{"compound": "magnesium telluride (MgTe)", "space_group": "Fm-3m, #225", "system": "at a pressure of 3 GPa", "method": "r2SCAN+SOC", "enthalpy difference with respect to wurtzite [meV atom⁻¹]": -59.16}
{"compound": "AlN", "space_group": "P-6m2", "system": "at 3 GPa", "method": "vdW-DF-C09", "enthalpy difference with respect to wurtzite [meV atom⁻¹]": 731.1}
{"compound": "B1 cadmium sulfide", "system": "at a pressure of 3 GPa", "method": "LDA", "remark": "doubtful: it includes the strain energy of another functional's geometry", "enthalpy difference with respect to wurtzite [meV atom⁻¹]": -13.09}
{"compound": "aluminum antimonide (AlSb)", "system": "at a pressure of 0.5 GPa", "method": "r2SCAN+SOC", "remark": "doubtful: it includes the strain energy of another functional's geometry", "enthalpy difference with respect to wurtzite [meV atom⁻¹]": -8.26}
{"compound": "GaSb", "space_group": "R-3m", "system": "at 2 GPa", "method": "PBEsol", "enthalpy difference with respect to wurtzite [meV atom⁻¹]": 66.03}
{"compound": "zincblende Si0.5Ge0.5", "system": "at a pressure of 2 GPa", "method": "LDA+SOC", "remark": "doubtful: it includes the strain energy of another functional's geometry", "enthalpy difference with respect to wurtzite [meV atom⁻¹]": -11.92}